Relaxed structures from a DFT study of interstitial N near the interface of SiO2 on Si3N4

They can include metastable forms and reference structures, such as a clean host or a free molecule. Learned potentials proposed many of the starting structures, and made any amorphous part.

A periodic cell (H22N163O150Si194, net moment 1 μB), relaxed in HSE06:
529
Lattice="11.3 11.3 0 -11.3 11.3 0 0.0291 0.0511 25.4063" pbc="T T T"
O -4.991 10.14 0.141
O 6.301 10.123 0.147
Si -4.416 8.623 0.228
N 1.783 6.434 0.342
Si 6.859 8.6 0.256
Si -8.082 9.725 0.313
Si 3.225 9.702 0.318
O -0.785 10.574 0.3
O -2.304 5.899 0.367
N -0.585 7.856 0.425
O 10.482 10.569 0.356
O -2.263 17.157 0.392
N 1.8 17.767 0.357
N -0.576 19.156 0.456
Si -1.655 2.237 0.721
Si -1.666 13.544 0.683
O 4.998 5.895 0.807
N 4.193 8.338 0.823
N -7.099 8.365 0.807
O 5.002 17.221 0.791
N 1.684 9.241 0.88
O -0.216 14.24 0.932
N 1.68 20.563 0.888
O -0.201 2.929 0.967
Si 1.157 13.321 1.046
Si 1.162 1.999 1.113
N -7.516 11.136 1.101
N 3.781 11.125 1.091
Si -5.162 16.081 1.097
Si 6.126 16.092 1.087
N -2.991 3.085 1.303
Si -5.785 10.899 1.29
Si 5.513 10.895 1.29
N -2.993 14.385 1.299
Si 3.483 15.127 1.326
Si 3.491 3.811 1.361
Si -1.292 6.609 1.409
Si -1.278 17.904 1.431
N -5.024 12.324 1.633
N 6.272 12.324 1.626
O -8.737 13.829 1.731
O 2.556 13.841 1.672
N 5.091 14.805 1.724
N 6.624 7.944 1.842
N -4.657 7.962 1.815
N -2.03 12.155 1.804
N -6.198 14.799 1.753
Si -0.67 11.117 1.86
Si 10.617 11.114 1.913
N 9.267 12.165 1.861
N -0.101 5.501 2.009
Si 1.523 6.117 1.972
N -0.081 16.803 2.022
Si 1.536 17.429 1.978
Si -3.513 12.883 2.077
Si 7.776 12.89 2.088
N 0.685 12.175 2.197
N 0.673 0.865 2.259
N 2.715 4.954 2.349
N 2.727 16.259 2.341
N -4.189 5.277 2.431
Si -6.255 8.408 2.364
Si 5.032 8.4 2.385
N -4.18 16.569 2.442
Si 1.306 9.181 2.573
Si 1.311 20.49 2.585
Si -5.766 13.438 2.743
Si 5.518 13.448 2.721
Si -3.267 3.888 2.806
N -0.315 9.765 2.837
N -6.086 10.043 2.804
N 5.204 10.041 2.805
Si -3.254 15.181 2.809
Si -3.901 6.92 2.947
N -2.148 7.104 2.896
H -1.029 9.051 2.928
Si -7.533 11.007 2.898
Si 3.757 11.009 2.884
N -2.146 18.403 2.908
N -0.312 21.056 2.876
Si -3.902 18.21 2.966
H -1.017 20.331 2.951
N 1.475 7.532 3.076
N 1.483 18.84 3.082
N -4.205 13.828 3.42
N 7.071 13.843 3.415
Si -0.325 4.615 3.464
H 3.621 6.874 3.482
N -8.91 10.178 3.525
N 2.382 10.173 3.509
Si -0.313 15.916 3.473
H 3.632 18.175 3.452
N 4.306 12.559 3.628
N -1.815 3.846 3.743
N -6.888 7.473 3.672
N 4.398 7.478 3.699
N -6.979 12.55 3.653
N 0.879 14.716 3.74
N -1.805 15.148 3.75
N 0.868 3.42 3.756
Si 0.711 12.984 3.812
Si 2.382 15.532 3.848
Si 0.701 1.691 3.857
Si 2.374 4.229 3.858
H -1.577 1.881 4.121
H -1.561 13.195 4.093
N -0.838 12.574 4.42
N -0.843 1.288 4.472
Si -1.646 6.716 4.532
Si -1.645 18.017 4.544
N -0.141 5.995 4.646
N -4.476 7.378 4.57
N 6.821 7.378 4.585
N 2.411 5.658 4.736
Si 1.344 6.912 4.724
N 2.412 16.96 4.728
N -0.139 17.297 4.655
Si 1.345 18.215 4.725
N -9.339 12.439 4.915
N 1.96 12.434 4.89
N 3.431 3.518 4.998
N 3.43 14.819 4.995
N -2.864 5.556 5.113
Si -6.059 7.2 5.148
Si -9.41 10.715 5.107
Si 1.891 10.71 5.091
Si -7.773 13.155 5.114
Si 3.522 13.155 5.098
N -2.868 16.859 5.114
Si 5.24 7.202 5.166
H -3.877 13.756 5.196
H 7.41 13.762 5.202
Si -2.276 4.021 5.457
Si -2.276 15.326 5.462
N 0.32 10.41 5.655
N 0.323 21.716 5.684
N -2.039 7.782 5.836
Si -1.025 11.607 5.755
Si 10.276 11.608 5.796
Si -3.518 6.852 5.914
Si -3.519 18.15 5.927
N -2.039 19.079 5.854
Si 3.309 4.982 5.962
N 4.866 5.662 6.024
N -3.242 14.014 5.959
N 8.057 14.011 5.959
Si 3.307 16.287 5.957
N 4.867 16.961 6.011
N 1.862 7.693 6.208
N -8.233 10.144 6.249
N 3.068 10.138 6.234
N 1.858 18.999 6.206
N -2.389 10.685 6.256
N 8.915 10.68 6.282
H -0.451 4.994 6.357
H -5.756 10.663 6.442
H 5.552 10.663 6.419
H -0.465 16.318 6.368
N -6.241 8.27 6.54
N -1.124 4.294 6.645
N 5.062 8.272 6.557
N -7.125 12.833 6.694
N 4.178 12.828 6.673
N -1.137 15.618 6.658
Si -7.946 8.522 6.79
Si 3.354 8.52 6.796
Si -2.012 9.09 6.878
Si -2.011 20.384 6.901
Si -7.029 11.132 6.984
Si 4.279 11.127 6.962
N -0.576 0.848 7.333
N -0.576 12.159 7.288
N 2.284 5.165 7.372
N -4.301 6.558 7.387
Si 0.347 10.647 7.36
N 2.279 16.48 7.366
Si -5.512 16.574 7.438
Si 5.791 16.574 7.424
N -4.302 17.855 7.401
Si 0.352 21.94 7.39
Si -3.839 13.794 7.546
Si 7.465 13.79 7.548
N 6.062 14.846 7.643
Si 1.835 6.789 7.736
N -3.613 9.165 7.72
N 7.689 9.161 7.744
Si -3.329 10.9 7.73
N -5.242 14.847 7.653
Si 1.828 18.101 7.739
Si -4.977 8.138 7.836
Si 7.974 10.895 7.753
Si 6.322 8.136 7.854
N -0.547 9.292 7.93
N -4.512 12.176 7.912
N 6.791 12.171 7.913
N -0.547 20.586 7.958
N -9.672 11.512 8.148
N 1.625 11.521 8.115
Si -6.625 13.849 8.093
Si 4.675 13.85 8.07
Si -1.047 3.792 8.236
Si -1.052 15.105 8.244
N 0.587 3.157 8.272
N 3.167 7.688 8.325
N 0.581 14.469 8.257
N 3.163 19.001 8.32
Si 0.53 1.495 8.42
Si 0.524 12.805 8.379
N -2.375 2.716 8.501
N -2.378 14.025 8.494
Si 1.958 4.065 8.631
Si 1.952 15.372 8.617
N -7.093 10.851 8.71
N 4.208 10.85 8.69
N 4.904 16.85 8.84
N 4.905 5.546 8.857
N 0.582 6.958 8.923
N -8.034 14.391 8.887
N 3.265 14.399 8.857
N 0.584 18.26 8.942
N -2.426 11.164 9.165
N 8.87 11.167 9.191
Si -5.641 11.678 9.235
Si 5.655 11.678 9.227
Si 0.242 8.614 9.274
Si 0.235 19.911 9.308
Si 4.298 7.019 9.445
N -5.68 8.153 9.448
Si -8.713 10.977 9.441
Si 2.584 10.987 9.409
Si 4.301 18.325 9.427
N 5.614 8.153 9.465
N -1.081 4.864 9.57
Si -1.9 12.763 9.556
Si 9.406 12.763 9.579
N -1.083 16.166 9.59
H -6.022 16.289 9.615
H 5.274 16.292 9.6
N -6.207 13.164 9.714
N 5.087 13.167 9.693
N 1.688 9.565 9.839
N -0.222 12.575 9.932
N 1.684 20.857 9.869
N -0.216 1.273 9.978
H -1.928 4.842 10.117
H -1.933 16.146 10.132
N 1.708 4.843 10.156
Si 0.243 5.748 10.181
N 1.701 16.138 10.15
Si 0.242 17.05 10.199
N -4.83 10.652 10.284
N 6.458 10.661 10.294
Si -7.739 13.602 10.421
Si 3.56 13.614 10.392
N 2.397 12.319 10.637
Si -3.246 11.184 10.656
Si 8.042 11.197 10.678
N -8.898 12.304 10.673
Si -5.425 9.143 10.828
Si 5.863 9.15 10.841
N -0.398 8.702 10.861
N -2.87 12.883 10.949
N -0.401 19.992 10.901
N 3.868 6.497 11.04
H -2.504 7.063 10.986
N 8.438 12.893 10.973
N 3.861 17.807 11.016
H -2.508 18.35 11.044
Si 2.922 5.031 11.349
Si 0.643 12.185 11.328
Si 2.923 16.341 11.326
Si 0.644 0.872 11.381
Si 1.166 9.235 11.438
Si 1.169 20.526 11.467
Si -1.333 7.556 11.723
N -7.64 14.784 11.716
N 3.674 14.8 11.681
N -0.148 6.265 11.807
N -0.134 17.566 11.836
Si -1.336 18.848 11.777
O -4.239 8.754 11.901
O 7.045 8.766 11.921
N -6.817 9.175 11.901
N 4.469 9.18 11.913
N 0.942 10.711 12.233
N -2.586 10.774 12.211
N 8.697 10.781 12.234
Si -7.53 7.645 12.304
Si 3.751 7.65 12.315
N -10.354 10.689 12.278
N 2.025 8.023 12.357
N 2.045 19.333 12.393
Si -2.223 12.49 12.46
Si 9.072 12.495 12.49
N -0.519 12.926 12.542
N -0.518 1.609 12.608
O 2.211 5.429 12.768
O 2.233 16.742 12.752
Si 1.134 6.633 12.895
O 5.638 16.058 12.893
Si 1.156 17.937 12.921
Si -3.845 9.945 12.98
Si 7.422 9.97 12.992
N -5.199 11.065 13.017
N 6.074 11.093 13.02
O -5.724 16.053 12.974
Si 4.534 14.882 13.217
N -1.687 8.195 13.267
Si -6.67 10.24 13.303
Si 4.606 10.263 13.302
Si -6.792 14.837 13.268
N -1.713 19.458 13.334
H -1.137 9.027 13.445
O -8.018 11.119 13.505
O 3.277 11.176 13.472
O -3.27 12.96 13.634
O -5.904 13.543 13.595
O 5.376 13.577 13.607
H -1.128 20.256 13.554
N -6.627 7.056 13.734
Si 1.713 10.822 13.74
O 8.015 12.975 13.653
O -3.82 6.765 13.849
N 4.611 7.074 13.776
Si -9.58 10.759 13.791
Si -5.263 5.975 13.884
Si -4.791 12.451 13.938
Si 6.486 12.479 13.945
O -3.894 18.071 13.939
Si 5.959 5.981 13.956
Si 0.109 13.258 14.07
O 1.131 14.501 14.128
Si 0.102 1.888 14.157
O 1.122 3.127 14.283
O 0.803 6.923 14.466
Si -2.861 7.947 14.481
O 3.576 15.174 14.537
O 0.85 18.206 14.501
Si -2.93 19.273 14.526
O 3.569 3.727 14.619
N -3.703 9.445 14.627
O 1.523 9.477 14.566
N 7.539 9.476 14.634
O -10.335 11.897 14.612
O 0.966 11.971 14.563
O 1.527 20.745 14.677
N -6.424 9.546 14.884
N 4.825 9.574 14.893
O -1.086 13.498 15.107
O -1.083 2.082 15.217
Si -6.758 7.918 15.227
O -5.056 5.173 15.29
Si 4.464 7.952 15.262
Si 2.206 14.763 15.325
Si 1.482 8.093 15.372
O -4.886 11.829 15.45
O -5.177 16.489 15.372
Si 2.233 3.301 15.464
O 6.375 11.863 15.457
Si 1.55 19.338 15.45
Si -4.983 10.189 15.608
Si 6.265 10.225 15.618
O 2.977 7.696 15.824
O 3.07 18.938 15.81
O -2.125 7.731 15.895
O -2.257 19.159 15.987
O 2.446 13.377 16.153
O -5.636 7.397 16.304
O -8.867 13.18 16.27
O 5.54 7.412 16.379
O 1.459 15.792 16.383
O 1.578 4.372 16.541
Si -4.91 5.978 16.682
O 0.692 8.437 16.728
Si -1.121 13.418 16.709
Si -1.055 1.983 16.822
Si -5.026 17.297 16.76
O -0.799 17.263 16.81
O -0.695 5.842 16.919
O 0.843 19.552 16.876
O -2.547 12.843 17.124
Si -1.94 6.822 17.215
O -5.081 9.945 17.218
O 6.158 9.991 17.228
O 1.884 10.814 17.153
Si 1.697 12.426 17.248
O 8.777 12.82 17.237
Si -2.054 18.171 17.242
O 0.109 0.99 17.31
O -3.416 6.119 17.301
O 0.099 12.54 17.251
Si 0.143 16.071 17.334
O -3.515 17.452 17.33
Si -9.588 12.197 17.393
O -0.907 14.856 17.356
O -0.729 3.393 17.495
Si 0.254 4.662 17.48
O -9.334 10.575 17.486
O 5.543 16.433 17.724
Si 1.11 9.558 17.819
O -5.815 16.431 17.838
Si 1.218 20.557 18.102
O -6.59 14.061 18.438
O 4.742 14.105 18.363
Si -3.297 13.066 18.527
O -1.609 7.607 18.598
O -0.252 9.881 18.624
Si -5.413 10.735 18.599
Si 5.827 10.774 18.614
O 2.308 12.956 18.645
Si 7.982 13.077 18.606
O -3.989 14.528 18.554
O 7.32 14.555 18.626
O -6.878 11.408 18.714
O 4.374 11.474 18.733
O -4.431 11.98 18.702
O 6.828 12.003 18.744
Si 5.85 15.225 18.733
O -1.693 18.84 18.683
O -0.209 20.99 18.746
O -8.99 12.833 18.756
Si -5.459 15.17 18.77
O 2.289 8.968 18.852
O 0.541 16.353 18.86
O 0.619 4.974 19.016
Si 3.856 12.967 19.095
Si -7.426 12.87 19.151
O 2.101 19.713 19.191
N 1.729 7.837 19.339
Si -1.258 8.923 19.482
Si -1.335 20.159 19.567
O -2.218 12.778 19.687
O -2.689 9.603 19.785
O 8.553 9.595 19.806
O 9.017 12.788 19.8
O -5.215 9.814 19.922
O 6.016 9.82 19.915
O 5.755 15.948 20.165
O 3.838 17.877 20.201
O -5.468 15.785 20.255
O 3.875 6.331 20.397
Si 0.721 16.263 20.46
Si 2.5 18.771 20.467
Si 0.759 4.749 20.608
O 3.915 13.418 20.642
Si 2.519 7.147 20.739
O -7.328 13.23 20.721
O 1.833 15.114 20.693
O 1.877 3.593 20.777
Si -3.886 9.831 20.858
Si 7.332 9.8 20.864
O 1.301 17.734 20.868
O -0.595 8.804 20.969
Si 4.841 16.924 21.068
O -0.706 20.028 21.067
Si 4.921 5.398 21.217
Si -2.297 12.281 21.227
O -0.657 4.339 21.325
O 1.368 6.119 21.25
Si 8.917 12.23 21.313
O -0.651 15.846 21.272
O -3.594 11.313 21.5
O 7.616 11.263 21.55
Si 3.126 14.55 21.479
O 10.203 11.318 21.647
O -1.011 11.38 21.609
Si -8.129 14.341 21.574
O 2.855 19.74 21.726
O 2.899 8.316 21.802
O 3.988 15.847 21.932
O -5.511 6.541 21.974
O 7.207 8.627 21.976
O -3.996 8.69 22.006
O -2.323 13.702 22.006
O 4.076 4.299 22.06
O 5.858 6.344 22.098
Si -0.403 9.968 22.107
O 8.91 13.608 22.162
Si -0.476 21.225 22.165
O 1.181 10.239 22.352
Si -1.255 14.85 22.443
O 1.099 21.545 22.385
Si -1.279 3.43 22.544
O 2.659 13.771 22.789
Si 6.824 7.343 22.909
Si -4.475 7.387 22.87
O -8.653 13.582 22.872
Si 2.207 9.164 22.984
O -0.009 13.992 22.986
Si 2.176 20.493 22.974
O -0.034 2.573 23.096
O -3.215 6.442 23.273
O -3.154 17.81 23.339
O -1.125 9.447 23.458
O -1.177 20.727 23.527
Si 1.411 2.826 23.73
O -1.969 4.285 23.735
Si 1.413 14.248 23.667
O -1.977 15.612 23.68
O 1.459 15.924 23.746
O 1.473 4.503 23.782
O 1.263 8.136 23.808
O 1.27 19.433 23.808
O 3.671 6.483 24.024
O 3.679 17.843 24.012
O -8.09 9.819 24.068
O 3.239 9.791 24.074
Si -2.972 5.336 24.446
N -5.178 7.778 24.386
N 6.103 7.757 24.407
Si -2.945 16.647 24.46
Si 2.535 5.437 24.6
Si 2.543 16.804 24.587
H -1.766 13.125 24.713
H 9.55 13.085 24.766
O 1.511 13.194 24.894
O 1.519 1.802 24.978
O -4.383 4.744 25.028
O -4.364 16.06 25.035
Si 4.698 7.128 25.146
Si -6.585 7.162 25.131
Si -1.324 9.258 25.051
Si -1.35 20.548 25.117
O 3.37 4.192 25.218
O 3.355 15.535 25.186
O -2.851 8.892 25.299
Si 1.074 7.964 25.393
O 8.435 8.854 25.381
Si 1.076 19.284 25.4
